First-principles data

| crystal | symmetry | theory | remark | mixing energy relative to KTiSn₂O₆ and KTiZr₂O₆ in the Amm2 structure [meV per atom] |
|---|---|---|---|---|
| monoclinic KTiZrSnO₆ | Cm | r2SCAN | doubtful: it includes the strain energy of another functional's geometry | -28.65 |